Compound, System, Functional, Remark, Bond dissociation energy at 0 K [eV]
TaCl2Br2 + Cl channel of gas-phase TaCl3Br2 dissociation, -, r2SCAN-D4//ωB97X-D3(BJ), not checked against measurements, 3.73
gas-phase dissociation MeC≡CMe → CH3CCCH2 + H, parent molecule: 2-butyne, B2GP-PLYP-D3(BJ)//ωB97X-D3(BJ), not checked against measurements, 3.78
reaction SnF(NH2)(g) → SnF(g) + NH2(g), -, B2GP-PLYP-D3(BJ)//ωB97X-D3(BJ), not checked against measurements, 3.34
InH + I channel of gas-phase InHI dissociation, -, PBE0-D3(BJ)//ωB97X-D3(BJ), not checked against measurements, 1.74
HfHF + H channel of gas-phase HfH2F dissociation, -, ωB97M-V//ωB97X-D3(BJ), not checked against measurements; a structure keeps a stray imaginary mode; spin-contaminated, 3.17
HfBr2 + O channel of gas-phase HfOBr2 dissociation, -, CCSD(T)//ωB97X-D3(BJ), not checked against measurements, 7.33
gas-phase dissociation BH2(NHtBu) → BH2 + NHtBu, -, B2GP-PLYP-D3(BJ)//ωB97X-D3(BJ), not checked against measurements, 5.78
gas-phase dissociation Ni(iPr-amd) → Ni + iPr-amd, "iPr-amd: N,N'-diisopropylacetamidinato", PBE0-D3(BJ)//ωB97X-D3(BJ), not checked against measurements, 3.12
W(NH2)2 + O channel of gas-phase WO(NH2)2 dissociation, -, PBE0-D3(BJ)//ωB97X-D3(BJ), not checked against measurements; a ground state's spin is unsure, 7.73
gas-phase dissociation Si(OMe)2(OiPr) → Si(OMe)(OiPr) + OCH3, -, PBE0-D3(BJ)//ωB97X-D3(BJ), not checked against measurements, 2.77
gas-phase dissociation 4-ClC6H4NH2 → C6H6N (SMILES Nc1cc[c]cc1) + Cl, parent molecule: 4-chloroaniline, PBE0-D3(BJ)//ωB97X-D3(BJ), not checked against measurements, 4.19
TiF + Cl channel of gas-phase TiFCl dissociation, -, CCSD(T)//ωB97X-D3(BJ), not checked against measurements, 5.08
SiI2 + Cl channel of gas-phase SiClI2 dissociation, -, PBE0-D3(BJ)//ωB97X-D3(BJ), not checked against measurements, 3.09
reaction GeF(g) → Ge(g) + F(g), -, B2GP-PLYP-D3(BJ)//ωB97X-D3(BJ), not checked against measurements; an atom's spin-orbit lowering may be too small, 5.26
the gas-phase dissociation GaCl2(NEt2) → GaCl(NEt2) + Cl, -, B2GP-PLYP-D3(BJ)//ωB97X-D3(BJ), not checked against measurements, 4.33
AsO + Cl channel of gas-phase AsOCl dissociation, -, ωB97M-V//ωB97X-D3(BJ), not checked against measurements, 3.44
the gas-phase dissociation HfCl2(NMe2) → HfCl2 + NMe2, -, CCSD(T)//ωB97X-D3(BJ), not checked against measurements; spin-contaminated, 4.10
InH2 + I channel of gas-phase InH2I dissociation, -, ωB97M-V//ωB97X-D3(BJ), not checked against measurements, 3.00
reaction YCl2(NCO)(g) → YCl2(g) + NCO(g), -, r2SCAN-D4//ωB97X-D3(BJ), not checked against measurements, 5.22
gas-phase dissociation TiMeCl3 → TiMeCl2 + Cl, -, B2GP-PLYP-D3(BJ)//ωB97X-D3(BJ), not checked against measurements, 4.33
reaction TiCl2(NH2)(g) → TiCl2(g) + NH2(g), -, B2GP-PLYP-D3(BJ)//ωB97X-D3(BJ), not checked against measurements, 3.84
reaction (SiF3)2O(g) → SiF3O(g) + SiF3(g), parent molecule: hexafluorodisiloxane, ωB97M-V//ωB97X-D3(BJ), not checked against measurements, 6.44
gas-phase dissociation HfMeF3 → HfMeF2 + F, -, PBE0-D3(BJ)//ωB97X-D3(BJ), not checked against measurements, 6.95
gas-phase dissociation AsH(OMe) → AsH + OCH3, -, B2GP-PLYP-D3(BJ)//ωB97X-D3(BJ), not checked against measurements, 2.80
gas-phase dissociation SiH2(SiMe3) → SiH(SiMe3) + H, -, B2GP-PLYP-D3(BJ)//ωB97X-D3(BJ), not checked against measurements, 3.13
ZrHCl2 + Cl channel of gas-phase ZrHCl3 dissociation, -, CCSD(T)//ωB97X-D3(BJ), not checked against measurements, 5.10
gas-phase dissociation PO(OMe)2 → P(OMe)2 + O, -, ωB97M-V//ωB97X-D3(BJ), not checked against measurements, 5.33
the gas-phase dissociation Bi(OH)3 → Bi(OH)2 + OH, -, ωB97M-V//ωB97X-D3(BJ), not checked against measurements, 3.35
gas-phase dissociation SnMeCl2 → SnCl2 + CH3, -, B2GP-PLYP-D3(BJ)//ωB97X-D3(BJ), not checked against measurements, 0.86
Al(NH2)2 + H channel of gas-phase AlH(NH2)2 dissociation, -, r2SCAN-D4//ωB97X-D3(BJ), not checked against measurements, 3.54
CoF + F channel of gas-phase CoF2 dissociation, -, r2SCAN-D4//ωB97X-D3(BJ), not checked against measurements; a ground state's spin is unsure, 5.32
gas-phase dissociation AlCl(NMe3) → AlCl + NMe3, -, B2GP-PLYP-D3(BJ)//ωB97X-D3(BJ), not checked against measurements, 0.64